First-principles data

## alpha-quartz silicon(IV) oxide, O vacancy (VO), charge state +2
r²SCAN results
Bader charge of one Si atom 1.5 Å from the defect center: 3.21 e
mean Bader charge per atom for 2 O atoms lying 1.8 Å from the defect center: -1.60 e
Bader charge of one O atom 1.9 Å from the defect center: -1.60 e
Bader charge of one Si atom 3.1 Å from the defect center: 3.24 e
mean Bader charge per atom for 2 Si atoms lying 3.2 Å from the defect center: 3.23 e
mean Bader charge per atom for 2 O atoms lying 3.3 Å from the defect center: -1.63 e

## unpassivated silicon (100) in the p(2×2) tilted-dimer structure, Si atom (in SiH3; bonded to 3 H, and to Si of the surface) of reacted SiH3(NMe2) (split into SiH3 (on Si) and C2H6N (on Si)), surface coverage 0.85 nm⁻²
r2SCAN on r2SCAN+rVV10 geometries results
remark: other products may be lower
Q_Bader of Si (ground state): 2.02 e
atoms-in-molecules (AIM) charge on Si with the core vacancy present and its charge counted: 0.85 e
Bader electron gain ΔN of the adsorbate in response to core ionization (overestimates the transferred charge): 0.92

## gallium monoarsenide (GaAs) (F-43m, cubic), substitutional Si solute on the As site at a coherent (111) twin boundary, rotation twin, q = -1
r2SCAN (VASP) results
Bader charge on Si at the site closest to the fault plane: -0.1 e
closest silicon–gallium contact at the position nearest the plane of the fault: 2.376 angstrom
Si off-site displacement (site nearest the fault plane): 0.00 angstrom
Bader charge of Si far from the fault: -0.1 e
distance from Si to its nearest Ga neighbor in the bulk-like region far from the fault: 2.375 angstrom
off-center displacement of Si far from the fault: 0.00 angstrom

## clean β-Si3N4(10-10) slab, surface Si atom (bonded to 3 N, and to F of the adsorbate; 0.4 Å above the adsorbate-free surface's top heavy atom) beside reacted HF (split into F (on Si) and H (on N)), surface coverage 0.76 nm⁻²
r2SCAN on r2SCAN+rVV10 geometries results
remark: other products may be lower
Q_Bader of Si (ground state): 3.14 e
atoms-in-molecules (AIM) charge on Si with the core vacancy present and its charge counted: 3.23 e

## 4H-carborundum, native Si interstitial (Si(i)), 4H phase, in the +4 charge state
r²SCAN results
Bader charge of one Si atom 0.0 Å from the defect center: 2.90 e
mean Bader charge per atom for 4 C atoms lying 1.8 Å from the defect center: -2.85 e
mean Bader charge per atom for 6 Si atoms lying 2.4 Å from the defect center: 2.71 e
mean Bader charge per atom for 5 C atoms lying 3.6 Å from the defect center: -2.73 e

## niobium subnitride (Nb2N) (P-31m, trigonal), Si(i) diffusion
r²SCAN results
Bader charge on Si in the most stable configuration: -1.01 e
magnetic moment of Si in the lowest-energy state: 0.0 μB
ground-state relaxation volume: 16.6 Å^3
shortest Si–Nb interatomic distance in the most stable configuration: 2.34 angstrom
shortest Si–N interatomic distance in the most stable configuration: 2.73 angstrom

## W(110) (clean surface), Si atom (bonded to 3 H and N, and to 2 W of the surface) of intact adsorbed trisilylamine, surface coverage 0.88 nm⁻²
r2SCAN on r2SCAN+rVV10 geometries results
remark: partly dissociated, with a bond stretched by over 18%; at best metastable, as a reacted form is lower
Q_Bader of Si (ground state): 1.96 e
atoms-in-molecules (AIM) charge on Si with the core vacancy present and its charge counted: 1.01 e
Bader electron gain ΔN of the adsorbate in response to core ionization (overestimates the transferred charge): 1.04

## bare Mo(110), Si atom (bonded to O and 3 C) of intact adsorbed SiMe3(OEt), coverage 0.89 per nm²
r2SCAN on r2SCAN+rVV10 geometries results
Q_Bader of Si (ground state): 2.88 e

## Rh(111) (clean surface), Si atom (bonded to 3 Cl and Si; one of 2 alike) of intact adsorbed Si2Cl6, surface coverage 1.01 nm⁻²
r2SCAN on r2SCAN+rVV10 geometries results
remark: at best metastable, as a reacted form is lower
Q_Bader of Si (ground state): 2.07 e
atoms-in-molecules (AIM) charge on Si with the core vacancy present and its charge counted: 1.01 e
Bader electron gain ΔN of the adsorbate in response to core ionization (overestimates the transferred charge): 0.94

## zircon-type hafnium(IV) silicate, H-H pair (H(i)–H(i)), charge state -2
r²SCAN results
Bader charge of one Si atom 1.1 Å from the defect center: 3.12 e
mean Bader charge per atom for 2 O atoms lying 1.9 Å from the defect center: -1.40 e
mean Bader charge per atom for 2 O atoms lying 2.5 Å from the defect center: -1.46 e
mean Bader charge per atom for 2 O atoms lying 2.6 Å from the defect center: -1.42 e
mean Bader charge per atom for 2 Si atoms lying 2.7 Å from the defect center: 3.16 e
Bader charge of one Hf atom 2.9 Å from the defect center: 2.72 e

## Ti2CN (I4_1/amd, tetragonal), Si diffusion via vacancies, ordered compound, not a random alloy, X_Ti–V_Ti pair (X = migrating atom)
r²SCAN results
QTAIM (Bader) net atomic charge of Si at the saddle point: 2.68 e
μ(Si) at the transition state: 0.0 μB
relaxation volume at the saddle point: 3.6 Å^3
shortest Si–C separation in the transition-state geometry: 1.84 angstrom
shortest Si–N separation in the transition-state geometry: 1.91 angstrom

## adsorbate-free CoSi2(111) cut to expose an intact Si-Co-Si sandwich layer, surface Si atom (bonded to 3 Co and 3 Si, and to F of the adsorbate; level with the adsorbate-free surface's top heavy atom; one of 3 alike) beside reacted WF6 (split into F5W (on Co and Si) and F (on Si)), surface coverage 0.91 nm⁻²
r2SCAN on r2SCAN+rVV10 geometries results
remark: other products may be lower
Q_Bader of Si (ground state): 1.15 e
atoms-in-molecules (AIM) charge on Si with the core vacancy present and its charge counted: 0.29 e
range of initial-state Si 2p3/2 core-level shifts among like atoms (max − min): 0.15 eV

## baddeleyite-type hafnium(IV) oxide, H-Si pair (H(i)–Si(Hf)), charge -1, atom: Si with 1 H at 1.40 Å and 3 O at 1.63 to 1.66 Å, part of the defect
r²SCAN results
QTAIM atomic charge of Si in the ground state: 3.03 e

## ditantalum carbide (Ta2C) (P-3m1, trigonal), Si(i) diffusion
r²SCAN results
Bader charge on Si in the most stable configuration: -0.74 e
magnetic moment of Si in the lowest-energy state: 0.0 μB
ground-state relaxation volume: 14.0 Å^3
shortest Si–Ta interatomic distance in the most stable configuration: 2.32 angstrom
shortest Si–C interatomic distance in the most stable configuration: 2.53 angstrom

## bare Ru(0001), Si atom (bonded to 4 Cl) of intact adsorbed SiCl4, coverage 0.99 per nm²
r2SCAN on r2SCAN+rVV10 geometries results
remark: at best metastable, as a reacted form is lower
Q_Bader of Si (ground state): 2.85 e
atoms-in-molecules (AIM) charge on Si with the core vacancy present and its charge counted: 1.86 e
Bader electron gain ΔN of the adsorbate in response to core ionization (overestimates the transferred charge): 0.98

## bare, unpassivated NiSi(010) (space group No. 62, Pnma setting, b shortest), surface Si atom (bonded to 4 Ni and Si, and to C of the adsorbate; 0.2 Å above the adsorbate-free surface's top heavy atom) beside reacted AlHMe2 (split into CH4Al (on Ni and Si) and CH3 (on Si)), surface coverage 0.89 nm⁻²
r2SCAN on r2SCAN+rVV10 geometries results
remark: the thin slab distorts; the surface is metastable, as it has a lower form; other products may be lower
Q_Bader of Si (ground state): 1.02 e
atoms-in-molecules (AIM) charge on Si with the core vacancy present and its charge counted: 0.08 e